Calculated properties

4L-WSe2 (AbA/BcB/CaC/BcB), sites lettered from the bottom, anions in capitals / rev-vdW-DF2 (remark: not checked against measurements) / mean electrostatic potential at layer 2's atoms minus layer 1's (from the bottom) -42.9 mV / mean electrostatic potential at layer 3's atoms minus layer 2's (from the bottom) -51.7 mV / mean electrostatic potential at layer 4's atoms minus layer 3's (from the bottom) 41.0 mV
a 5-layer stack of WS2 in AbA CaC AcA BaB AbA stacking, sites lettered from the bottom, anions in capitals / rev-vdW-DF2 (remark: not checked against measurements) / mean electrostatic potential at layer 2's atoms minus layer 1's (from the bottom) 68.3 mV / mean electrostatic potential at layer 3's atoms minus layer 2's (from the bottom) 0.7 mV / mean electrostatic potential at layer 4's atoms minus layer 3's (from the bottom) 60.6 mV / mean electrostatic potential at layer 5's atoms minus layer 4's (from the bottom) -8.3 mV
6-layer stack of H-MoTe2 in AbA BcB AbA BcB AbA BcB stacking, sites lettered from the bottom, anions in capitals / r2SCAN+rVV10 (remark: not checked against measurements) / mean electrostatic potential at layer 2's atoms minus layer 1's (from the bottom) -41.8 mV / electron transfer upward from layer 1 to layer 2 1.44 ×10¹² cm⁻² / mean electrostatic potential at layer 3's atoms minus layer 2's (from the bottom) 48.3 mV / electron transfer upward from layer 2 to layer 3 -1.59 ×10¹² cm⁻² / mean electrostatic potential at layer 4's atoms minus layer 3's (from the bottom) -48.3 mV / electron transfer upward from layer 3 to layer 4 1.60 ×10¹² cm⁻²
a 4-layer stack of InSe in AbbA CaaC AbbA BccB stacking, sites lettered from the bottom, anions in capitals / r2SCAN+rVV10 (remark: not checked against measurements) / mean electrostatic potential at layer 2's atoms minus layer 1's (from the bottom) 15.8 mV / electron transfer upward from layer 1 to layer 2 -0.45 ×10¹² cm⁻² / mean electrostatic potential at layer 3's atoms minus layer 2's (from the bottom) -1.4 mV / electron transfer upward from layer 2 to layer 3 0.32 ×10¹² cm⁻² / mean electrostatic potential at layer 4's atoms minus layer 3's (from the bottom) -14.9 mV / electron transfer upward from layer 3 to layer 4 0.42 ×10¹² cm⁻²
5-layer stack of MoS2 in AbA BcB CbC BcB CbC stacking, sites lettered from the bottom, anions in capitals / rev-vdW-DF2 (remark: not checked against measurements) / mean electrostatic potential at layer 2's atoms minus layer 1's (from the bottom) -53.1 mV / mean electrostatic potential at layer 3's atoms minus layer 2's (from the bottom) -1.5 mV / mean electrostatic potential at layer 4's atoms minus layer 3's (from the bottom) -0.1 mV / mean electrostatic potential at layer 5's atoms minus layer 4's (from the bottom) -8.7 mV
3-layer stack of BN in Ab Bc Ab stacking, sites lettered from the bottom, anions in capitals / DFT (LDA) (remark: not checked against measurements) / mean electrostatic potential at layer 2's atoms minus layer 1's (from the bottom) 157.3 mV / mean electrostatic potential at layer 3's atoms minus layer 2's (from the bottom) -157.3 mV
5-layer stack of GaS in AbbA BccB AbbA BccB AbbA stacking, sites lettered from the bottom, anions in capitals / rev-vdW-DF2 with spin-orbit coupling (remark: not checked against measurements) / mean electrostatic potential at layer 2's atoms minus layer 1's (from the bottom) -9.6 mV / mean electrostatic potential at layer 3's atoms minus layer 2's (from the bottom) 16.1 mV / mean electrostatic potential at layer 4's atoms minus layer 3's (from the bottom) -16.1 mV / mean electrostatic potential at layer 5's atoms minus layer 4's (from the bottom) 9.6 mV
stack of α-In2Se3-type Ga2Se3 (fourfold side down), α-In2Se3-type Ga2Se3 (fourfold side down) and α-In2Se3-type Ga2Se3 (fourfold side up) (bottom to top) in AbBcA BcCaB CbAaC stacking, sites lettered from the bottom, anions in capitals / DFT (LDA) (remark: not checked against measurements; rough, as the gap is nearly or fully closed) / mean electrostatic potential at layer 2's atoms minus layer 1's (from the bottom) -957.4 mV / mean electrostatic potential at layer 3's atoms minus layer 2's (from the bottom) 93.1 mV
a 4-layer stack of MoSe2 in AbA BaB AcA CaC stacking, sites lettered from the bottom, anions in capitals / HSE06 on r2SCAN+rVV10 geometries (remark: not checked against measurements) / mean electrostatic potential at layer 2's atoms minus layer 1's (from the bottom) 7.3 mV / mean electrostatic potential at layer 3's atoms minus layer 2's (from the bottom) -46.4 mV / mean electrostatic potential at layer 4's atoms minus layer 3's (from the bottom) -8.7 mV
5-layer stack of GaSe in AbbA BccB CaaC AbbA BccB stacking, sites lettered from the bottom, anions in capitals / rev-vdW-DF2 with spin-orbit coupling (remark: not checked against measurements) / mean electrostatic potential at layer 2's atoms minus layer 1's (from the bottom) -11.9 mV / mean electrostatic potential at layer 3's atoms minus layer 2's (from the bottom) -21.9 mV / mean electrostatic potential at layer 4's atoms minus layer 3's (from the bottom) -24.7 mV / mean electrostatic potential at layer 5's atoms minus layer 4's (from the bottom) -36.1 mV
a 3-layer stack of α-In2Se3 (fourfold side down) in AbBcA BaAcB AbBcA stacking, sites lettered from the bottom, anions in capitals / optB86b-vdW (remark: not checked against measurements; rough, as the gap is nearly or fully closed) / mean electrostatic potential at layer 2's atoms minus layer 1's (from the bottom) -654.1 mV / mean electrostatic potential at layer 3's atoms minus layer 2's (from the bottom) -612.8 mV